reaction Ir(cod)* → Ir(cyclo[CCH2CH2CHCHCH2CH2CH])* + H* on Ir(211), cod: 1,5-cyclooctadiene by harmonic transition-state theory on optB88-vdW//rev-vdW-DF2 (remark: the same calculation in rev-vdW-DF2 missed its lab check on barriers) → log10 of the forward rate coefficient in s⁻¹ at 200 °C 10.8, log10 of the forward rate coefficient in s⁻¹ at 300 °C 11.1, log10 of the forward rate coefficient in s⁻¹ at 400 °C 11.3, lg(k_rev/s⁻¹) at 300 °C, site-normalised, unit coverages 6.0
decomposition of adsorbed CH2C to adsorbed CH2 and adsorbed atomic carbon on Al/Sc-terminated Al3Sc(111) by harmonic transition-state theory on r2SCAN+rVV10//rev-vdW-DF2 (remark: the same calculation in rev-vdW-DF2 missed its lab check on barriers) → log10 of the forward rate coefficient in s⁻¹ at 200 °C -3.8, log10 of the forward rate coefficient in s⁻¹ at 300 °C -0.8, log10 of the forward rate coefficient in s⁻¹ at 400 °C 1.3